Calculated properties

formula; space group; case; method; vacuum work function [eV]
ruthenium monoboride; -; (11-20)-oriented film, thickness of about 7 Å, with substitution of the outermost Ru by Fe; HSE06; 3.75
HfTiAuCu; P4mm; (110) surface, 11.6 Å film; GGA-PBEsol; 4.41
NV8(100) slab; No. 136; t_film = 8.6 Å; HSE06; 4.81
BaGa2Ni2(100) slab; No. 139; t_film = 10.4 Å; r²SCAN; 3.20